Simulation summary

Q: What does HSE06 hybrid DFT give for monoclinic CaGdLi$_{2}$Pb$_{2}$ (space group C2/m)?
A: The density of states within about 0.4 eV of the Fermi level is 0.343 states/eV per atom, the spin polarisation near the Fermi level is -6.89 % and the largest spin moment on one atom is 7.163 μB.

Q: What does r²SCAN+rVV10 give for V substituting for Sr in tetragonal SrTiO3 (space group I4/mcm) (1 in 8)?
A: The net spin moment of the cell is 3 μB.

Q: What does optB88-vdW give for tetragonal ordered ZrSiTe$_{0.5}$Se$_{0.5}$ (space group P4mm)?
A: The density of states within about 0.4 eV of the Fermi level is 0.196 states/eV per atom.

Task: estimate the MS-B86bl result for the rhombohedral SrNi$_{2}$Ge(11$\bar{2}$0) surface (space group R$\bar{3}$m) (8.2 Å slab).
Answer: density of states within about 0.2 eV of the Fermi level 0.769 states/eV per atom

Task: estimate the vdW-DF2 result for trigonal Y$_{3}$Bi$_{2}$S (space group P$\bar{3}$m1) (remark: doubtful: it includes the strain energy of another functional's geometry).
Answer: energy of formation -1.2 eV/atom

Q: What does rev-vdW-DF2 give for the (11-20) surface of Ni2CuAl4 (space group R-3m) (10.1 Å film) (remark: doubtful: it includes the strain energy of another functional's geometry)?
A: The surface energy is 1.6 J/m2.

Task: estimate the HSE03 result for the tetragonal SrRuIrGa$_{2}$(100) surface (space group I$\bar{4}$m2) (6.4 Å slab).
Answer: density of states within about 0.2 eV of the Fermi level 0.539 states/eV per atom

Q: What does r²SCAN+rVV10 give for TaNb3As2P2 (space group C2)?
A: The density of states within about 0.4 eV of the Fermi level is 0.223 states/eV per atom.